[a mean-field microkinetic model on optB88-vdW//rev-vdW-DF2 (worse than guessing on published processes)] thermal ALD of NbSi2 on Si-terminated NbSi2(10-12) from Nb(N(CH3)2)5, then Si3H8, doses: 10 Pa for 2 s then 100 Pa for 10 s, with 5 s purges (remark: this model missed its lab check; growth from the precursor alone may be false; the model has no sink for the precursor's carbon, so any that stays limits growth; saturation is unsure, as dense layers rebuild the surface; no growth of NbSi2, with solid C favoured; that may be false, as this functional puts deposition too far uphill; the precursor alone deposits more if its residues can form a compound; not yet steady): net growth per cycle (GPC) of Nb at 400 °C = 0.034 atoms/nm², net growth per cycle (GPC) of Si at 400 °C = 0.067 atoms/nm²